Calculated properties

compound	space group	case	theory	remark	result
elementary step CHCHCHCHCCHCH* + * → CHCHCCHCHCHC* + H* on Rh(100)	-	-	rev-vdW-DF2	-	carbon-hydrogen distance in the activated complex (bond being broken) 1.49 angstrom; magnitude of the imaginary vibrational wavenumber at the saddle point, slab kept rigid 708 1/cm; net charge on the adsorbate at the saddle point (Bader partitioning) -0.73 e; ΔZPE‡ (forward) -0.18 eV
In-Zn-O in the amorphous phase (In:Zn at. ratio 1:3)	-	In atom (bonded to 5 O; 3.88 Å from the defect) at an O vacancy with one H 4.1 Å away (charge -1; as H on metal; the missing O was bonded to 1 In and 3 Zn; the metals nearest to the vacant site are In at 1.4 Å, Zn at 1.8 Å, Zn at 2.1 Å, Zn at 2.7 Å and Zn at 3.3 Å)	DFT (r2SCAN)	not checked against measurements; a learned potential made the glass; it may ionize in a larger cell; metals trap two of the electrons, and in HSE06 such forms are almost never as stable as charge +1; without the cell's charged background, about 0.2 eV higher per unit of positive charge; with the core hole its sign may differ	initial-state In 1s core-level binding energy shift relative to the In average in the defect-free film 0.32 eV; defect-induced initial-state shift in the In 1s binding energy of the same atom 0.03 eV
bare hexagonal La2O3(0001)	-	F atom (bonded to C, and to La of the surface) of intact adsorbed hexafluoroacetylacetone (enol), coverage 0.83 per nm²	r²SCAN on r²SCAN+rVV10 geometries	a little less sure, as it converged slowly	Bader charge on F in the core-hole state, including the charge of the hole 0.04 e; increase in the adsorbate's Bader electron population with the core hole (an overestimate of the charge transfer) 0.11
oxidative addition RhH(PF<sub>3</sub>)<sub>3</sub>(g) + HCl(g) → RhH<sub>2</sub>Cl(PF<sub>3</sub>)<sub>3</sub>(g)	-	-	ωB97X-D3(BJ)	-	Cl···H distance for the cleaved bond in the product 2.99 angstrom; residual Cl···H Mayer bond order in the product after cleavage of that bond 0.00; d(Rh–Cl) of the new bond in the product 2.42 angstrom; Mayer bond order of the product's new rhodium–chlorine bond 0.80; d(Rh–H) of the new bond in the product 1.58 angstrom; Mayer bond order of the product's new rhodium–hydrogen bond 0.79
Ge(111) with one F bonded to every outermost Ge atom	-	etch step (*Ge)3GeF + H2O(g) → (*Ge)2GeF(OH) + *GeH (H2O breaking the Ge-Ge back bond), surface unit cell of 1.25 nm²	r²SCAN+rVV10	this method missed its lab check on barriers	activation barrier relative to the adsorbed state 1.85 eV; transition-state energy relative to the separated reactants 1.28 eV; reverse barrier 0.83 eV
monoclinic HfO2	P21/c	Si on Hf's site next to Zr on Hf's site, charge +1, spin 1/2, about C1 symmetry, nucleus: Hf with 7 O at 2.02 to 2.39 Å, 2.07 Å from the atom with the most spin	PBEsol on HSE06 geometries	-	site spin magnetisation (Voronoi-cell integration) -0.009 electrons
the aqueous cleavage of the Si-O bond of Si(OSiH3)3-OSiH3 (a cluster model of SiO2) by two HF	-	3 further explicit waters, etchant at 1 mol/L, its parts already together, associative path	r²SCAN-D4/SMD//B3LYP-D4	this method missed its lab check	Gibbs free energy of the reactant complex relative to the separated reactants at 25 °C 32.8 kJ mol⁻¹; Gibbs energy of activation for TS1 measured from the separated reactants (Si-F formation and H transfer, 25 °C) 62.0 kJ mol⁻¹; Gibbs free energy at 25 °C of adduct intermediate Int1 referenced to the infinitely separated reactants 56.8 kJ mol⁻¹; relative free energy at 25 °C of the adduct formed as the second intermediate, with the sum of the isolated reactants set to zero 51.6 kJ mol⁻¹; Gibbs energy of the third reaction intermediate (adduct) minus the summed Gibbs energies of the individual reactants at 25 °C 55.8 kJ mol⁻¹; ΔG(separated reactants → Si-O cleavage TS3) at 25 °C 57.4 kJ mol⁻¹
low-cristobalite SiO<sub>2</sub>(101) (single-silanol coverage: 4.9 nm⁻²)	-	band of the skeletal bend at C bonded to three C and Ru (2 modes per cell) at the reacting site before the step O-Ru(EtCp)* + N2H4 → O-Ru(NHNH2)* + EtCpH (earlier: Ru(EtCp)(dmpd) binds at O-H and loses dmpd as Hdmpd; dmpd = 2,4-dimethylpentadienyl), 1.6 nm² supercell	rev-vdW-DF2	such values missed their lab check in r2SCAN+rVV10	intensity-weighted mean harmonic frequency 582 1/cm
platinum dialuminide	Fm-3m, no. 225	cadmium diffusing by the vacancy mechanism, substituting for Al, as a complex with a vacant Al site	PBEsol on r²SCAN geometries	not checked against measurements; activation energies built on it missed their lab check	migration energy for three-dimensional diffusion 0.92 eV; highest saddle-point energy for solute jumps, relative to the most stable solute–vacancy pair 0.54 eV
formation of Ti(OH)(OOH)(OSiH<sub>3</sub>)<sub>2</sub> and SiH<sub>3</sub>(OH) from H<sub>2</sub>O<sub>2</sub> and Ti(OH)(OSiH<sub>3</sub>)<sub>3</sub> in aqueous solution	-	undissociated species, c = 1 mol/L, pure H2O as implicit solvent only	PBE0-D3(BJ)/SMD//B3LYP-D4	checked against only a few measurements	reaction free energy at 25 °C 17.5 kJ mol⁻¹
adsorbed Mg monomer on the clean (001) surface of beta-Mo<sub>2</sub>N	-	-	rev-vdW-DF2	the same calculation in r2SCAN+rVV10 missed its lab check on barriers	adatom migration barrier for hopping in the most favorable direction 0.363 eV
amorphous In-Zn oxide (In:Zn = 2:1)	-	In atom (bonded to 4 O; to 5 O without the defect; 2.24 Å from the defect) at an O vacancy (charge 0; the missing O was bonded to 3 In and 1 Zn; nearest metals In at 1.2 Å, In at 2.2 Å, In at 2.4 Å, Zn at 2.6 Å and In at 3.6 Å)	DFT (r2SCAN)	not checked against measurements; a learned potential made the glass; it may ionize in a larger cell; with the core hole its sign may differ	initial-state In 1s core-level binding energy shift relative to the In average in the defect-free film 0.14 eV; defect-induced initial-state shift in the In 1s binding energy of the same atom 0.50 eV
H-substituted rutile GeO<sub>2</sub> (P42/mnm) ([H] = 7.5×10²⁰ cm⁻³, 1.04% of O sites)	-	periodically repeated neutral dopants, lattice constants fixed at the undoped r2SCAN values, no SOC	LAK on r²SCAN geometries	the same calculation in HSE06 missed its lab check	m*<sub>opt</sub> ∥ c (undoped host, rigid bands, same n) 0.360 m_0; m<sub>opt</sub>,⊥c (undoped host, RBA, matched electron concentration) 0.449 m_0
Mn substituting for Si at the (101) twin boundary in C54 TiSi2	-	one solute atom per 0.80 nm², with a the shortest axis and c the longest	RPBE	not checked against measurements	Rice-Wang ΔW<sub>sep</sub> per solute, most favorable free-surface site on either side of the fracture (< 0 embrittling) -0.48 eV
Mn occupying an Al site at the coincidence-site-lattice Σ7 (321)[-111] symmetric tilt boundary in CsCl-type RuAl	-	solute on the roomiest Al site, 1.00 nm² of boundary per solute atom	DFT (r2SCAN)	not checked against measurements	solute binding energy relative to a substitutional site in bulk RuAl, negative if bound 0.07 eV
carbon-doped oxide (SiCOH) with one CH3 for every three Si (amorphous Si<sub>30</sub>C<sub>10</sub>O<sub>55</sub>H<sub>30</sub> model)	-	reaction Si-CH3 + CH3OH → Si-OCH3 + CH4 of one molecule with one Si-CH3 bond, at a typical Si–C linkage of 1.84 Å, target Si bonded to 3 O and 1 C, leaving C to 3 H and 1 Si, with Si–C–X angles of 109°, 111° and 112°	r²SCAN+rVV10	not checked against measurements; the glass is a bond-switching model	relative energy ΔE of the reactant complex (free gas + empty glass = 0) -0.41 eV
beta-trisilicon tetranitride	-	arsenic at the nitrogen position, N(6h), q = -2, As displaced off the lattice site, no phonon–free-carrier scattering, orientationally averaged	PBEsol (partly with r²SCAN force constants) + T-matrix and Boltzmann transport	the same calculation in r2SCAN missed its lab check on dopants that give free carriers; the defect's scattering is probably a little low; may not be converged in the phonon mesh; this method makes the pure crystal's conductivity far too high; a defect's relative effect may be much too large	concentration of defects at which the phonon thermal conductivity at 300 K falls by 10% 2.5e+18 cm^-3; concentration of defects at which the phonon thermal conductivity at 300 K falls by 50% 3.4e+19 cm^-3
cubic zinc monoselenide	-	selenium antisite on the zinc site, μ<sub>tot</sub>(q = 0) = 0 μB, μ<sub>tot</sub>(q = -1) = 1 μB	HISS	a lower electronic state was found; such values missed their lab check	E<sub>opt</sub> (vertical), electron photoionization to the conduction band from charge -1 1.90 eV; E<sub>em</sub> for hole capture at q = -1 (vertical, if radiative) 0.96 eV
elementary step H<sub>2</sub>O<sub>2</sub>* + * → OOH* + H* on Pt(111)	-	-	harmonic transition-state theory on RPBE//rev-vdW-DF2	-	log10 of the forward rate coefficient in s⁻¹ at 200 °C 5.2; log10 of the forward rate coefficient in s⁻¹ at 300 °C 6.4; log10 of the forward rate coefficient in s⁻¹ at 400 °C 7.2; log10 of the reverse rate constant in s⁻¹ at 300 °C, per site at unit coverages 9.7; log10 of the reactive sticking coefficient at 300 °C -9.8
rutile tin(IV) oxide	P4<sub>2</sub>/mnm, no. 136	osmium at the tin position, charge +3, spin 1/2, about D2h symmetry, nucleus: O with 3 Sn at 2.05 to 2.08 Å, 3.61 Å from the atom with the most spin, mean of 4 alike	DD-PBE0 on HSE06 geometries	-	isotropic ¹⁷O HFCC -0.96 MHz; ¹⁷O dipolar hyperfine coupling T (A∥ = a<sub>iso</sub> + 2T) -0.83 MHz; ¹⁷O quadrupolar coupling constant C<sub>Q</sub> 6.68 MHz; site spin magnetisation (Voronoi-cell integration) 0.003 electrons
ordered Hf<sub>0.5</sub>Zr<sub>0.5</sub>O<sub>2</sub>	Pc, no. 7	pair made of aluminum at the zirconium position and tungsten at the hafnium position, polar orthorhombic phase, Hf and Zr in alternate (001) planes, charge -1, spin 1, about C1 symmetry, nucleus: Hf with 7 O at 2.05 to 2.24 Å, 3.46 Å from the atom with the most spin	PBEsol on HSE06 geometries	-	site spin magnetisation (Voronoi-cell integration) 0.005 electrons
bare Ta(110)	-	Cl atom (bonded to 3 Ta of the surface) of the adsorbed product of the step HfCl4 → HfCl3* + Cl*, coverage 0.81 per nm²	RPBE ΔSCF on r²SCAN+rVV10 geometries	its lab check passed, but had no case like this; the product may have lower forms	BE(Cl 2p3/2) relative to the Fermi edge with single-line experimental calibration 199.74 eV
polar Pca2₁ HfO<sub>2</sub> containing Eu on 6.25% of cation sites together with compensating O-site vacancies on 1.56% of O sites	-	zero stress, single Hf<sub>30</sub>Eu<sub>2</sub>O<sub>63</sub> SQS cell, homogeneous polarization switching with polar and spacer layers interchanged	DFT (PBEsol)	not checked against measurements	energy difference between the reversed and initial states at fixed dopant positions 19.2 meV per formula unit; ferroelectric polarization P<sub>s</sub> along c, half of the total reversal 2P_s 48.8 μC/cm²
monoclinic zirconium(IV) oxide	-	pair made of germanium at the zirconium position and germanium at the zirconium position, charge +1, spin 1/2, about Ci symmetry, nucleus: Zr with 7 O at 2.04 to 2.29 Å, 4.81 Å from the atom with the most spin, mean of 2 alike	hybrid DFT (HSE06)	the isotropic part is numerically unsure by about 3 MHz; the isotropic part lacks core polarization	a<sub>iso</sub>(⁹¹Zr) 0.64 MHz